Calculated properties

Calculations on Co2MnPd (P4mm) with PET-OMat-S (machine-learned potential) yield a G_H of 57.21 GPa, a polycrystalline Young's modulus (Hill) of 152.6 GPa, a Poisson's ratio (Voigt–Reuss–Hill average) of 0.334, a longitudinal wave velocity of the polycrystalline aggregate of 5.036 km/s, a transverse acoustic velocity v_T in polycrystalline form of 2.514 km/s and a Debye temperature Θ_D from the average sound velocity of 358.9 K.